{"compound": "orthorhombic La4Cu4As3P", "space_group": "Imm2, no. 44", "system": "3 GPa", "method": "r2SCAN meta-GGA", "distance from P to its farthest first-shell neighbor [Å]": 2.318, "volume strain ε_V [%]": -2.958}
{"compound": "monoclinic SbP (antimony monophosphide)", "space_group": "C2/m, no. 12", "system": "2 GPa", "method": "r2SCAN meta-GGA", "distance from P to its farthest first-shell neighbor [Å]": 2.193, "volume strain ε_V [%]": -5.824}
{"compound": "SrCaZnP2", "space_group": "Cmc21", "system": "-2% biaxial strain in the (001) plane", "method": "HSE06 hybrid DFT", "distance from P to its farthest first-shell neighbor [Å]": 3.088, "out-of-plane strain normal to (001) [%]": 2.206}
{"compound": "monoclinic TaAsP", "space_group": "P2/c, no. 13", "system": "-1.6% [010] uniaxial strain", "method": "r2SCAN meta-GGA", "distance from P to its farthest first-shell neighbor [Å]": 2.971, "⟨ε_⊥⟩ [%]": 0.286}